Calculated properties

- scandium diffusion along the CSL heterointerface of Rh(111) and Al-terminated α-phase Al<sub>2</sub>O<sub>3</sub>(0001), commensurate 3:1 interface supercell, rotated 30°, Al<sub>2</sub>O<sub>3</sub> strained -2.2%/-2.2%: DFT (PBEsol) (remark: the same calculation in r2SCAN missed its lab check; an idealized interface; the cell's two interfaces act on each other across the thin layer) migration barrier of the pair of substitutional Sc and a vacancy on Rh sites (along [-101]) 2.04 eV, migration barrier of the pair of substitutional Sc and a vacancy on Rh sites (along [1-21]) 2.04 eV